{"formula": "monoclinic Al₂GeSiO₇", "sg": "Cm", "xc": "MACE-MPA-0 (machine-learned potential)", "bulk modulus [GPa]": 161}
{"formula": "NaEuGa6", "sg": "P4/mmm", "xc": "MACE-MPA-0 (machine-learned potential)", "bulk modulus [GPa]": 38}
{"formula": "Pd", "sg": "Fm-3m", "xc": "DFT-PBEsol", "remark": "doubtful", "bulk modulus [GPa]": 205, "expt.": "bulk modulus 190 GPa (298 K)"}
{"formula": "α-aluminum", "xc": "PBE+D3(BJ)", "bulk modulus [GPa]": 87, "expt.": "bulk modulus 70 GPa"}
{"formula": "cubic perovskite PbSnO3", "sg": "Pm-3m", "xc": "DFT (r2SCAN)", "bulk modulus [GPa]": 177}
{"formula": "monoclinic In₅GaP₆", "sg": "Pm", "xc": "PET-OMat-S+D3(BJ) (machine-learned potential)", "bulk modulus [GPa]": 67}
{"formula": "Li2TaSbO6", "sg": "R3", "xc": "DFT-PBEsol", "bulk modulus [GPa]": 143}
{"formula": "monoclinic Sc₃Y₂AlN₆", "sg": "C2/m", "xc": "PET-MAD-S 1.6 (machine-learned potential)", "bulk modulus [GPa]": 178}
{"formula": "face-centered cubic ruthenium metal", "xc": "DFT (r2SCAN)", "bulk modulus [GPa]": 332, "expt.": "Ru (P63/mmc): bulk modulus 320 GPa"}
{"formula": "L12 LaTl3", "sg": "Pm-3m", "xc": "PET-OMat-S (machine-learned potential)", "bulk modulus [GPa]": 43}
{"formula": "cubic gold", "sg": "Fm3̄m", "xc": "DFT-PBE", "bulk modulus [GPa]": 139, "expt.": "bulk modulus 173.2 GPa (fcc, 293 K)"}
{"formula": "orthorhombic ordered InSe₀.₅S₀.₅", "sg": "Pmn2₁", "xc": "DFT-PBE", "bulk modulus [GPa]": 17}